First-principles data

1. FeAlO(PO4) (P21/c): r2SCAN+U enthalpy of formation -2.62 eV/atom
2. CsI (Fm-3m): r2SCAN enthalpy of formation -1.77 eV/atom [experimental value: CsI (Pm-3m): formation enthalpy = -1.77 eV/atom (298 K)]
3. Na₂Zn₂Ti₂O₇ (P1): r2SCAN+U enthalpy of formation -2.46 eV/atom
4. cotunnite SrF₂: r2SCAN enthalpy of formation -4.21 eV/atom [experimental value: SrF2 (Fm-3m): formation enthalpy = -1218 kJ/mol, or -4.208 eV/atom (298 K)]
5. Th₂O(PO₄)₂ (Cmce): r2SCAN+rVV10 enthalpy of formation -3.30 eV/atom
6. MgFeF₆ (C2/c): r2SCAN+U enthalpy of formation -2.73 eV/atom
7. HoAuGe (P6₃mc): PBE enthalpy of formation -0.83 eV/atom
8. Sr₃Cu₂Fe₂O₅Se₂ (I4/mmm): r2SCAN enthalpy of formation -1.93 eV/atom
9. Rb₂Pb₂S₃ (C2/c): r2SCAN+rVV10 enthalpy of formation -0.95 eV/atom
10. AgScTi₂Se₆ (P3̄1m): r2SCAN+D4 enthalpy of formation -1.28 eV/atom
11. CuBeBSe3 (C222), no spin: HSE06 enthalpy of formation -0.40 eV/atom
12. TiO₂ (Pmmn): r2SCAN+rVV10 enthalpy of formation -3.31 eV/atom [experimental value: TiO2 (phase not stated): formation enthalpy = -218 kcal/mol (298 K)]